DFT results

When a (001) slab of high-temperature clinoenstatite (magnesium metasilicate) (C2/c, monoclinic) (4.9 Å thick film) is calculated with r2SCAN+rVV10, the valence band maximum below the vacuum level is 6.02 eV.

When a two-dimensional structure of SnPtSSe$_3$ (Pm, monoclinic) (2-layer) is calculated with vdW-DF-cx (remark: doubtful), the valence band maximum below the vacuum level is 5.52 eV.

We ran r2SCAN on the (010) surface of CsO (Immm) (6.4 Å film) and found that its valence band maximum below the vacuum level is 2.37 eV.

We ran LDA on a two-dimensional structure of Sc$_2$Ge$_2$Se$_5$ (P$\bar{3}$m1, trigonal) (2-layer) and found that its valence band maximum below the vacuum level is 5.99 eV.